Calculations on tetragonal KSb2NbO6 (P4mm, #99) with r2SCAN+rVV10 yield an electron effective mass of 0.56 m_e.
Calculations on Ru7Ni (Im-3m) with DFT-LDA yield a density of states within about 0.2 eV of the Fermi level of 2.128 states/eV per atom.
Calculations on a sheet of BiScSeTe2 (+1.2% uniaxial strain along a shortest lattice vector) with HSEsol yield a theoretical band gap of 1.24 eV.
Calculations on tetragonal Pb3SnSeTe3 (P4/mmm, #123) with GGA-PBE yield a lowest optical phonon at the zone centre (negative if imaginary) of -41.15 cm⁻¹.
Calculations on hexagonal Zn2InAlO5 (P6_3/mmc, #194) with r2SCAN+rVV10 yield a formation energy of -2.19 eV/atom.
Calculations on orthorhombic EuAs2P8 (Cmc2_1, #36) with PBE+U yield a volume of 23.3 Å³/atom.
In the lab, Ir (Fm-3m) shows a bulk modulus of 355 GPa (fcc, 300 K). With DFT-LDA, we obtain for fcc Ir a bulk modulus of 406 GPa.
With PET-OMAD-S (machine-learned potential), we obtain for monoclinic NiAuAg6In4 (Cm, #8) (-2% biaxial strain in the (010) plane) a volume of 17.4 Å³/atom.